DFT results

Lu4S4Te3 (C2/m, No. 12) by r2SCAN meta-GGA => energy of formation -1.88 eV per atom
IrLiSiTi (F-43m, No. 216) by r2SCANh => calculated band gap 1.84 eV
CaSr4Zn (P4/mmm, No. 123), -1.2% isotropic strain within the (001) plane by r2SCAN meta-GGA => calculated band gap 0.00 eV
VIr4Pd3 (I4/mmm), on the lattice of VIr4Ni3 by r2SCAN meta-GGA => mean distance to the nearest neighbour 2.565 Å, mean distance from the Pd site to its 12 nearest neighbours 2.630 Å
Ti2Mn2VFeAl2 (P-4m2) by DFT (PBEsol) (remark: doubtful) => density of states within about 0.2 eV of the Fermi level 0.894 states/eV per atom, spin polarisation near the Fermi level -59.34 %, largest spin moment on one atom 2.159 μB
FeGa2IrLa (I-4m2, No. 119), lattice fixed to that of LaFeIrSi2 by vdW-DF-cx => density of states within about 0.2 eV of the Fermi level 0.969 states/eV per atom, spin polarisation near the Fermi level -49.35 %, largest spin moment on one atom 1.750 μB
AlGa3S2Se2 (P3m1, No. 156), uniaxial strain ε = +2.4% along [1-100] by rev-vdW-DF2 (remark: doubtful) => mean electron mass 0.16 electron masses
Fe2Co5Ni (I4/mmm), -2% uniaxial strain along [001] by DFT-LDA => volume 10.1 Å³ per atom
Mn3FeCo4 (P4/mmm) by rVV10 => net moment 2.10 μB per atom
Cr2NbO8V (P2/m, No. 10) by MACE-MPA-0 (machine-learned potential) => lowest optical phonon at the zone centre (negative if imaginary) -186.7 cm⁻¹
Mg2Ni10As3P (C2), -1.5% biaxial strain in the (010) plane by r2SCAN meta-GGA => calculated band gap 0.00 eV
Al2FeSc (Cmcm, No. 63), AFM, alternating (100) planes by optPBE-vdW => density of states within about 0.4 eV of the Fermi level 0.950 states/eV per atom, largest spin moment on one atom 0.000 μB
Ga4NPSb2 (R3m, No. 160) by DFT (PBEsol) => energy of formation 0.02 eV per atom
CdCl6Sn (R-3, No. 148) by HSE06+BSE => binding energy of the lowest direct exciton 0.687 eV, energy of the lowest bright exciton 2.734 eV, reflectance at 589 nm 13.48 %, refractive index at 589 nm 2.161
Fe3Ni5 (R-3m) by PET-OMat-S (machine-learned potential) => shear modulus (Hill average) 79.25 GPa, Young's modulus (Hill average) 205.2 GPa, elastic constant C11 290.6 GPa, elastic constant C12 124.8 GPa, elastic constant C13 79.16 GPa, elastic constant C33 351.2 GPa
FMnN (Pmn21, No. 31) by DFT-LDA => calculated band gap 0.00 eV